the first transition state in the aqueous cleavage of the Si-O bond of Si(OH)3-OCH3 (a cluster model of deposited SiO2) by HF with H3O⁺ (3 further explicit waters, etchant at 1 mol/L, its parts already together, associative path; at this point: Si-F forms and 3 H transfers) was studied in B3LYP-D4/C-PCM, where its Si–O distance to the leaving group equals 1.693 Å, its unsigned wavenumber of the imaginary mode equals 194 cm^-1, its interatomic distance r(Si-F) for the developing bond equals 2.260 Å and its angle θ between the incipient bond and the bond to the leaving group (LG) equals 178 deg. The reaction Si-CH3 + H2 → Si-H + CH4 of one molecule with one Si-CH3 bond in a-SiCN:H (39 at.% H, Si36N22C28H54) (for cleavage of one typical 1.87 Å bond between the attacked Si center with 1 H and 3 C ligands and a leaving C connected to 3 H and 1 Si at 105, 113 and 114 degrees to that bond) was studied in r²SCAN+rVV10 (remark: the glass is a bond-switching model; other bonds change too), where its ZPE correction to the TS energy (relative to the gas-phase molecule and the empty glass) equals 0.12 eV. The reaction Cr(hfac)* + Hhfac(g) → Cr(hfac)2* + H* (on O) at a top Cr atom (originally bonded to 5 O) on bare Cr2O3(01-12) (1.32 nm² cell) was studied in HSE06-D3(BJ)//r²SCAN+rVV10 (remark: not checked against measurements; a state may be metastable; crowded by its periodic images), where its reaction energy of the ligand uptake step equals -1.89 eV. The etch step (*O)2(*SiH)SiF + HF(g) + H2O(g) → (*O)2SiF2 + *SiH2 + H2O(g) (HF breaking the Si-Si dimer bond, with H2O as the proton's relay; O inserted in two of its back bonds) on Si(100)-(2×1), with one H on each dimer atom (1.18 nm² cell) was studied in r²SCAN+rVV10 (remark: not checked against measurements), where its ΔEco-ads of the two molecules prior to reaction (negative means binding) equals -0.88 eV, its ΔE_rxn (separated reactants → separated products) equals -1.99 eV, its energy of the adsorbed product state with respect to the separated reactants equals -2.23 eV and its product desorption energy equals 0.24 eV. Within DFT-r2SCAN, the Σ13 (111) twist grain boundary in fcc Rh is found to have a d_min(Rh-Rh) of 2.47 Å. Within rev-vdW-DF2//r²SCAN+rVV10, the reaction Si2H6(g) → SiH3* + SiH3* (dissociative adsorption; the two halves go to the two atoms of one dimer) at whichever two nearby dimer atoms give the lowest path (bare Si and bare Si) on clean Ge(001)-2x1, Si top layer (surface supercell of 2.56 nm²) (remark: r2SCAN+rVV10 missed its lab check on barriers; a lower path may exist) is found to have a forward reaction barrier from the adsorbed state of 0.69 eV, an ETS relative to separated reactants of 0.15 eV, a reverse reaction barrier of 2.45 eV and a maximum uphill energy along the reaction pathway, from any state to any later one of 0.69 eV. Within RPBE//rev-vdW-DF2, the step in which adsorbed CH3OH and adsorbed F react to give adsorbed CH3O and adsorbed HF on Ru(0001) (remark: not checked against measurements) is found to have a ΔE of reaction with adsorbates at infinite separation of 0.11 eV. A surface F atom (bonded to 2 Hf; level with the surface's top heavy atom; one of 4 alike) of monoclinic HfO2(001) after fluorination, with 7.6 F atoms/nm² in bridge sites was studied in r²SCAN on r²SCAN+rVV10 geometries (remark: one of several forms of this termination; the surface is metastable, as it has a lower form), where its Bader atomic charge q(F) in the electronic ground state equals -0.74 e and its Bader charge on F in the core-hole state, including the charge of the hole equals 0.00 e. An O vacancy defect (VO) in cubic O3Y2 (space group No. 206) (charge -1, spin 1/2, about C1 symmetry, nucleus: O with 4 Y at 2.21 to 2.33 Å, 2.33 Å from the atom with the most spin) was studied in DFT-HSE06, where its p-orbital spin population in the atom's PAW sphere equals 0.009 electrons. Within r²SCAN+rVV10, B2H6 adsorbed on hydroxylated anatase TiO2(001) with 4.7 × 10¹⁴ terminal OH per cm² (not dissociated, surface concentration 0.78E14 cm-2) (remark: the real surface's reconstruction is left out) is found to have a surface deformation energy of 0.01 eV, an adsorbate strain energy (distortion/interaction analysis) of 0.00 eV, an interaction energy (E_int) of the distorted fragments, adsorbate and surface of -0.32 eV and a change in nonlocal dispersion energy on adsorption of -0.16 eV. CH3CH2CH2(ads) → CH3CH2CH(ads) + H(ads) on CoSi(100) with mixed Co/Si termination was studied in r²SCAN+rVV10//rev-vdW-DF2 (remark: not checked against measurements; the slab's lower magnetic state isn't used), where its ΔE of reaction with adsorbates at infinite separation equals 0.38 eV. The reaction PH2* → PH* + H* (decomposition of an adsorbed fragment; the group's H moves to a surface As atom that is three or more bonds from its site, and its P atom bonds to a surface Ga atom that is two bonds from its site) at two bonded surface atoms (Ga-PH2 and As-H) on otherwise clean GaAs(110) (1.35 nm² cell) was studied in rev-vdW-DF2//r²SCAN+rVV10 (remark: r2SCAN+rVV10 missed its lab check on barriers), where its energy barrier equals 1.64 eV and its reverse reaction barrier equals 0.38 eV. The etch reaction LiF(s) + H2(g) → LiH(g) + HF(g) of bulk solid LiF (space group Fm-3m) was studied in rev-vdW-DF2//r²SCAN+rVV10 (remark: only r2SCAN+rVV10 has a lab check's verdict), where its energy change of the overall reaction per etched atom equals 4.86 eV. Within PBEsol ΔSCF on r²SCAN geometries, a vacancy–H defect pair (Vac_N–H_i) in β-N4Si3 (space group No. 176) (charge +2, on the N site with 3 Si at 1.73 Å, atom: Si with 3 N at 1.66 Å, 2.4 Å from the defect) (remark: such values missed their lab check; the frozen core may make Si's shifts 10 to 20% too large) is found to have a Si 2p core-level shift (CLS) referenced to the ideal bulk crystal of 1.66 eV. NH2 on Mo(110) with 7.1 preadsorbed CO per nm² (A = 1.12 nm²) was studied in rev-vdW-DF2, where its total net Bader charge summed over the adsorbate atoms equals -0.41 e, its ΔΦ_ads equals -0.43 eV and its largest harmonic frequency of the adsorbed species equals 3403 cm^-1. Within r²SCAN+rVV10 with HSE06 band edges, Si on Te's site in trigonal Te (space group P3121) (remark: an unsure finite-size correction; not converged with the cell's size; spin-orbit coupling matters here, and is left out; this method missed its lab check) is found to have a (0/2-) thermodynamic transition level above the valence band edge of 0.09 eV and a (0/2-) thermodynamic transition level below the conduction band edge of 0.52 eV.